formula & case & method & remark & result \\
\hline
a-InGaZnO (In:Ga:Zn = 1:2:1) & O atom (neighbours Ga at 1.80 Å (which has 5 O), In at 2.13 Å (5 O), In at 2.25 Å (4 O); 3.41 Å from the defect) at an O vacancy with one H 3.9 Å away (charge -1; as H on metal; the missing O was bonded to 2 Ga and 1 Zn; the metals nearest to the vacant site are Ga at 1.3 Å, Ga at 2.1 Å, In at 2.1 Å, Ga at 3.3 Å and Ga at 3.4 Å) & r²SCAN & such values missed their lab check; a learned potential made the glass; metals trap two of the electrons, and in HSE06 such forms are almost never as stable as charge +1 & electric quadrupole coupling constant C_Q of the O-17 nucleus 3.52 MHz; asymmetry parameter η of the electric field gradient tensor 0.67 \\
a-InGaZnO (In:Ga:Zn = 10:1:1) & O atom (bonded to 3 In; 2.82 Å from the defect) at an O vacancy (charge +2; the missing O was bonded to 3 In and 1 Ga; nearest metals Ga at 2.2 Å, In at 2.3 Å, In at 2.8 Å and Ga at 3.9 Å) & LAK on r2SCAN geometries & such values missed their lab check; a learned potential made the glass; includes a lasting rearrangement of the glass & electric quadrupole coupling constant C_Q of the O-17 nucleus -4.50 MHz \\
amorphous gallium zinc oxide with an atomic Ga:Zn ratio of 5:1 & O atom (bonded to 2 Ga and 1 Zn; 3.12 Å from the defect) at interstitial H (charge -1; as H on metal; nearest metals Ga at 1.5 Å, Zn at 2.2 Å, Ga at 2.7 Å, Ga at 3.0 Å and Ga at 3.3 Å) & LAK on r2SCAN geometries & such values missed their lab check; a learned potential made the glass; usually not the lowest form at this charge; includes a lasting rearrangement of the glass & electric quadrupole coupling constant C_Q of the O-17 nucleus 4.38 MHz \\
amorphous indium zinc oxide with an atomic In:Zn ratio of 5:1 & O atom (bonded to 4 In; 3.92 Å from the defect) at an O vacancy holding two H (charge +2; as one H on metal and a hydroxyl; the missing O was bonded to 3 In; nearest metals In at 2.0 Å, In at 2.3 Å, In at 2.7 Å, Zn at 2.8 Å and In at 3.5 Å) & r²SCAN & such values missed their lab check; a learned potential made the glass & electric quadrupole coupling constant C_Q of the O-17 nucleus 1.48 MHz; asymmetry parameter η of the electric field gradient tensor 0.72 \\
amorphous indium gallium oxide with an atomic In:Ga ratio of 1:5 & O atom (bonded to 3 Ga; 3.60 Å from the defect) at interstitial H (charge +1; as a hydroxyl; nearest metals Ga at 2.3 Å, In at 2.6 Å, Ga at 2.7 Å, In at 2.9 Å and In at 2.9 Å) & LAK on r2SCAN geometries & such values missed their lab check; a learned potential made the glass & electric quadrupole coupling constant C_Q of the O-17 nucleus 5.74 MHz \\
amorphous In-Ga-Zn oxide (In:Ga:Zn = 1:4:1) & O atom (bonded to 1 In and 2 Ga at 1.86 to 2.13 Å), defect-free, quenched sample 5 & HSE06 on r2SCAN geometries & such values missed their lab check; a learned potential made the glass & electric quadrupole coupling constant C_Q of the O-17 nucleus 5.56 MHz \\
amorphous In-Ga oxide (In:Ga = 2:1) & O atom (bonded to 4 In at 2.17 to 2.26 Å), defect-free, quenched sample 7 & HSE06 on r2SCAN geometries & such values missed their lab check; a learned potential made the glass & electric quadrupole coupling constant C_Q of the O-17 nucleus -3.07 MHz \\
a-InGaZnO (In:Ga:Zn = 2:3:1) & O atom (bonded to 1 In and 2 Ga; 3.39 Å from the defect) at interstitial H (charge +1; as a hydroxyl; nearest metals Ga at 2.5 Å, Ga at 2.6 Å, Ga at 2.6 Å, Zn at 2.7 Å and In at 2.8 Å) & r²SCAN & such values missed their lab check; a learned potential made the glass & electric quadrupole coupling constant C_Q of the O-17 nucleus 5.83 MHz; asymmetry parameter η of the electric field gradient tensor 0.22 \\
amorphous InGaZnO$_{4}$ (a-InGaZnO$_{4}$) & O atom (bonded to 3 In and 1 Zn; 2.61 Å from the defect) at an O vacancy holding two H (charge 0; as one H on metal and a hydroxyl; the missing O was bonded to 3 In; nearest metals In at 2.0 Å, In at 2.2 Å, In at 2.3 Å, Zn at 3.0 Å and In at 3.2 Å) & LAK on r2SCAN geometries & such values missed their lab check; a learned potential made the glass; includes a lasting rearrangement of the glass & electric quadrupole coupling constant C_Q of the O-17 nucleus 1.69 MHz \\
amorphous In-Zn oxide (In:Zn = 1:3) & O atom (bonded to 1 In and 3 Zn; 2.81 Å from the defect) at interstitial H (charge -1; as H on metal; nearest metals Zn at 1.6 Å, Zn at 1.9 Å, In at 2.2 Å, Zn at 3.0 Å and Zn at 3.1 Å) & LAK on r2SCAN geometries & such values missed their lab check; a learned potential made the glass; usually not the lowest form at this charge; the sign means little, as η is near 1 & electric quadrupole coupling constant C_Q of the O-17 nucleus 1.89 MHz \\
a-InGaZnO (In:Ga:Zn = 1:1:2) & O atom (bonded to 1 Ga and 3 Zn; 2.86 Å from the defect) at interstitial H (charge -1; as a hydroxyl; nearest metals Ga at 2.3 Å, Zn at 2.4 Å, In at 3.0 Å, Ga at 3.1 Å and In at 3.1 Å) & LAK on r2SCAN geometries & such values missed their lab check; a learned potential made the glass; it may ionize in a larger cell; metals trap two of the electrons, and in HSE06 such forms are almost never as stable as charge +1 & electric quadrupole coupling constant C_Q of the O-17 nucleus -2.67 MHz \\
amorphous gallium zinc oxide with an atomic Ga:Zn ratio of 1:2 & O atom (bonded to 4 Zn; 2.46 Å from the defect) at an O vacancy (charge 0; the missing O was bonded to 1 Ga and 2 Zn; nearest metals Zn at 1.3 Å, Ga at 1.6 Å, Zn at 2.2 Å, Zn at 3.4 Å and Ga at 3.4 Å) & r²SCAN & such values missed their lab check; a learned potential made the glass & electric quadrupole coupling constant C_Q of the O-17 nucleus 3.72 MHz; asymmetry parameter η of the electric field gradient tensor 0.32 \\